Calculated properties

We ran ωB97M-V/SMD//B3LYP-D4 on the second intermediate in the aqueous oxidation of the Cd-Se bond of Cd(OH)(H2O)2-SeH (a cluster model of CdSe) by Br2 (3 further explicit waters, etchant at 1 mol/L, multistep oxidation; at this point: with the bond whole and no new group other than water on the metal after the oxidant has split) and found that its Wiberg bond order (WBO) of the cadmium–selenium bond to the leaving group is 0.12, its intrinsic atomic orbital (IAO) charge on the Cd center is 1.54 e and its q_IAO(leaving Se) is 0.09 e.